Calculated properties

r²SCAN gives CrKN₂H₂ (R-3m) a highest magnetic moment on any atom of 2.58 μ_B, a saturation magnetization of 0.00 T and an energy advantage of parallel spin alignment over the best alternative arrangement of -2 meV per magnetic atom.

r²SCAN predicts that WGdBaNaO₆ (F-43m) has a highest magnetic moment on any atom of 6.83 μ_B, a saturation magnetization of 0.56 T and an energy advantage of parallel spin alignment over the best alternative arrangement of 0.0 meV per magnetic atom.